Compound & System & Theory & O vibrational frequency (lowest of three modes, frozen lattice) [cm^-1] & Wavenumber ν̃ of the second highest of three localised oxygen vibrations in a static lattice [cm^-1] & Highest of the three vibrational frequencies of O (host atoms fixed) [cm^-1] \\
\hline
oxygen interstitial in the subsurface region of θ-CuAl$_{2}$(001) (Al-terminated) & 1.4 × 10¹⁴ O atoms/cm², most stable position down to a depth of 2.15 Å & rev-vdW-DF2 & 307 & 414 & 595 \\